First-principles data

Crystal & System & Theory & Remark & Result \\
\hline
amorphous oxide of In and Zn in the atomic ratio 1:1 & defects: none & r2SCAN ΔSCF & such values missed their lab check; a learned potential made the glass & sample-averaged shift (7 quenched samples) in the mean O 1s minus In 3d binding-energy difference, referenced to crystalline In₂O₃ -0.05 eV; lowest shift among 7 quenched samples in the mean O 1s minus In 3d binding-energy difference, referenced to crystalline In₂O₃ -0.14 eV; Δ⟨BE(O 1s) − BE(In 3d)⟩ vs crystalline In₂O₃, max over 7 quenched samples 0.04 eV; 1σ of Δ⟨E_B(O 1s) − E_B(In 3d)⟩ over 7 quenched samples 0.07 eV; sample-averaged shift (7 quenched samples) in the mean O 1s minus Zn 2p binding-energy difference, referenced to crystalline ZnO -0.52 eV; lowest shift among 7 quenched samples in the mean O 1s minus Zn 2p binding-energy difference, referenced to crystalline ZnO -0.57 eV \\
amorphous oxide of In and Zn in the atomic ratio 2:1 & no defects, quench #5 & LAK ΔSCF on r2SCAN geometries & such values missed their lab check; a learned potential made the glass & shift in mean XPS binding energy difference (O 1s − In 3d), referenced to crystalline In₂O₃ -0.10 eV; shift in mean XPS binding energy difference (O 1s − Zn 2p), referenced to crystalline ZnO -0.64 eV \\
amorphous InGaZnO_x (In/Ga/Zn molar ratio 1/4/1) & no defects, quench #6 & LAK ΔSCF on r2SCAN geometries & such values missed their lab check; a learned potential made the glass & shift in mean XPS binding energy difference (O 1s − In 3d), referenced to crystalline In₂O₃ 0.36 eV; shift in the mean binding-energy separation (O 1s minus Ga 2p) with respect to crystalline β-Ga₂O₃ -0.07 eV; shift in mean XPS binding energy difference (O 1s − Zn 2p), referenced to crystalline ZnO -0.05 eV \\
amorphous oxide of In and Ga in the atomic ratio 3:1 & no defects, quench #7 & LAK ΔSCF on r2SCAN geometries & such values missed their lab check; a learned potential made the glass & shift in mean XPS binding energy difference (O 1s − In 3d), referenced to crystalline In₂O₃ 0.00 eV; shift in the mean binding-energy separation (O 1s minus Ga 2p) with respect to crystalline β-Ga₂O₃ -0.37 eV \\